Compound & Case & Theory & Remark & Result \\
\hline
H/Si₀.₅Ge₀.₅(100)-(2×1) with two H per dimer, one on each atom & Si atom (in C4H12NSi; bonded to 2 H and N, and to Si of the surface) of the adsorbed product of the step Si-H* + SiH2(NEt2)2 → Si-SiH2(NEt2)* + HNEt2, coverage 0.82 per nm² & r2SCAN on r2SCAN+rVV10 geometries & one random arrangement of the alloy; the product may have lower forms & ground-state partial charge on Si from Bader analysis 2.30 e; Bader charge on core-ionised Si, counting the hole's positive charge 1.27 e; extra electrons in the adsorbate's Bader volumes with the core hole relative to the ground state (overestimate of charge transfer) 1.00 \\
non-crystalline In-Ga oxide of metal composition In:Ga = 1:5 & Ga atom (bonded to 4 O; 3.13 Å from the defect) at interstitial H (charge -1; as a hydroxyl; nearest metals Ga at 2.6 Å, Ga at 2.7 Å, Ga at 2.8 Å, Ga at 2.9 Å and Ga at 3.0 Å) & r²SCAN & not checked against measurements; a learned potential made the glass; metals trap two of the electrons, and in HSE06 such forms are almost never as stable as charge +1; includes a lasting rearrangement of the glass; without the cell's charged background, about 0.2 eV higher per unit of positive charge; with the core hole its sign may differ & initial-state contribution to the Ga 1s binding energy shift from the average over Ga atoms in the defect-free film 0.41 eV; Ga 1s BE shift (initial state only, same atom, defective minus pristine) 0.27 eV \\
ML NbOI₂ (NbOI₂ structure) & at +4% biaxial strain, in a form with no polar shift, on the polar form's lattice & r²SCAN & not checked against measurements & energy relative to the polar phase 422.43 meV per 8-atom cell \\
amorphous In-Ga-Zn-O (In:Ga:Zn = 5:1:3) & In atom (bonded to 5 O; 3.67 Å from the defect) at an O vacancy (charge +2; the missing O was bonded to 2 In and 1 Ga; nearest metals In at 1.4 Å, In at 2.5 Å, Zn at 2.9 Å, Ga at 3.0 Å and Zn at 3.3 Å) & HSE06 on r2SCAN geometries & such values missed their lab check, which had only other elements; a learned potential made the glass; includes a lasting rearrangement of the glass & ¹¹⁵In nuclear quadrupole coupling constant (C_Q) 258 MHz \\